First-principles data

crystal, space group, case, theory, remark, result, observed
alpha-Tb, -, -, DFT-PBE, "doubtful: the cells may be in different spin or electronic states, so their differences needn't come from the stated change", mean density of states in a window of roughly ±0.2 eV centred on EF 3.516 states/eV per atom; average Fermi velocity 1.084 10⁵ m/s; spin polarisation in the vicinity of the Fermi level -76.24 %; largest atomic spin magnetic moment 6.748 μ_B, "ordered moment = 9.5 μB (hcp, for Tb, neutron diffraction)"
Ca2P, R-3m, "(11-20) surface, 6.2 Å film", DFT-r2SCAN, doubtful: it includes the strain energy of another functional's geometry, surface energy 0.7 J/m², -
orthorhombic PbGeO4, "Cmmm, no. 65", "(0 1 0) slab, 6.9 Å film", SevenNet-0 (machine-learned potential), -, surface energy 0.5 J/m², -
TaVN2, P321, -, vdW-DF-cx, doubtful: it includes the strain energy of another functional's geometry, formation energy from the elements -1.3 eV atom⁻¹, -
rhombohedral AuCrS2, "R-3m, no. 166", "(11-20) slab, 7.1 Å film", DFT-HSE06, -, ionisation energy 6.0 eV, -
WMoAs2I2, Pm, "sheet, 1 layer", PBE+D3(BJ), -, cleaving energy 0.6 J/m², -
monoclinic AlInPSb, "Cm, no. 8", -, PET-MAD-S 1.6 (machine-learned potential), -, longitudinal sound velocity vl (polycrystalline) 4.617 km s⁻¹; transverse acoustic velocity vT in polycrystalline form 2.532 km s⁻¹; Debye temperature from elastic constants 279.4 K, -
orthorhombic V2WGe6, "C222, no. 21", -, DFT (LDA), -, mean density of states in a window of roughly ±0.2 eV centred on EF 0.521 states/eV per atom, -
Hg2AlIn3Se8, C2, -, DFT-PBEsol, -, mean interatomic distance between indium and its 4 nearest neighbouring atoms 2.605 angstrom; mean interatomic distance between aluminum and its 4 nearest neighbouring atoms 2.418 angstrom, -
WMoAl10, P312, "Sn substituting for Al (site 5 of 5), 1 in 30", DFT-PBE, -, mean density of states in a window of roughly ±0.4 eV centred on EF 0.199 states/eV per atom, -
trigonal Ti5TaAl2C4, "P3m1, no. 156", -, PW91, -, mean density of states in a window of roughly ±0.4 eV centred on EF 0.326 states/eV per atom, -
tetragonal SnSiO4, "P-421m, no. 113", "(1 0 0) slab, 8.9 Å film", DFT-PBE, -, ionisation energy 7.4 eV, -
orthorhombic SnGeSe2, "Pmc21, no. 26", -, MACE-MPA-0 (machine-learned potential), doubtful: it includes the strain energy of another functional's geometry, formation energy from the elements -0.3 eV atom⁻¹, -
trigonal MoP, "P3m1, no. 156", "neutral antisite P on the Mo sublattice, under +2.4% of biaxial strain in the (0001) plane, 36-atom cell, P-rich", DFT-PBEsol, -, formation energy E_f 2.1 eV, -
InS, -, sheet, DFT-HSE06, -, ionisation energy 6.9 eV, -
tetragonal SrSnP, "P4/nmm, no. 129", "(1 0 0) slab, 10.8 Å film", DFT-PBEsol, -, workfunction 3.6 eV, -
monoclinic HfTiO4, "C2/m, no. 12", "(0 0 1) slab, 19.6 Å film", DFT-r2SCAN, -, surface energy 0.7 J/m², -
rhombohedral In2ScGaO6, "R3, no. 146", -, DFT-PBE, -, electron effective mass 0.28 m_e, -
trigonal MnFeNi, "P3m1, no. 156", "(11-20) slab, 6.1 Å film", DFT-PBEsol, doubtful, ⟨dNN⟩ 2.286 angstrom; geometric slab thickness excluding atomic radii 4.724 angstrom; separation of the closest pair of atoms 2.236 angstrom, -
Ni2Cu3, -, "(001) film, about 13 Å thick ({110} on the underlying cubic axes), with Co for the outermost Ni", DFT-PBE, -, workfunction 4.4 eV, -
Si2CGe, R3m, "(11-20) surface, 3.5 Å film", DFT-PBE, -, electron affinity 4.1 eV, -
hexagonal K3P, "P63/mmc, no. 194", -, DFT-HSE06, -, calculated band gap 0.8 eV, -
hexagonal Li3Bi, "P63/mmc, no. 194", "(0001) slab, 16.9 Å film", DFT-PBEsol, -, surface energy 0.4 J/m², -
tetragonal Ti5CN4, "I4/m, no. 87", "W substitutional on Ti (next to 2 C and 4 N), 1 in 15", MACE-MPA-0 (machine-learned potential), -, substitutional energy 2.4 eV, -
rhombohedral Li2Pd4ZnSn, "R-3m, no. 166", -, DFT-r2SCAN, -, unit-cell parameter a 4.346 angstrom; lattice parameter c 21.32 angstrom, -
Pb3Sn2S2Se3, R-3m, -, DFT-PBE, -, formation energy from the elements -0.5 eV atom⁻¹, -
monoclinic TaNbAl6, "C2/m, no. 12", "Ge substitutional on Al (next to 8 Al, 2 Nb and 2 Ta), 8.33% Ge", LAK, -, mean density of states in a window of roughly ±0.4 eV centred on EF 0.224 states/eV per atom, -
LaAgO2, P63/mmc, -, HSE06@PBE, -, calculated largest Eg near the Fermi energy 4.189 eV; calculated highest occupied to lowest unoccupied eigenvalue gap 4.189 eV, -
CaLi2, I4/mmm, "(100) surface, 5.7 Å film", DFT-PBEsol, -, surface energy 0.6 J/m², -
PtCuAl4, I422, -, DFT-PBEsol, -, volume 15 Å³/atom, -
hexagonal SrTiO3, "P63/mmc, no. 194", "neutral Sr vacancy (9-fold site), 30-atom cell", DFT-PBE, "doubtful: the moment doesn't fit the electron count, so bands are partly filled on this k-mesh", calculated largest Eg near the Fermi energy 1.943 eV; calculated highest occupied to lowest unoccupied eigenvalue gap 0.000 eV, "undoped SrTiO3 (perovskite): band gap = 3.2 eV (indirect, approximate)"
rhombohedral InAu2BiSb2, "R3m, no. 160", "(11-20) slab, 9.3 Å film", DFT-PBE, -, surface energy 0.4 J/m², -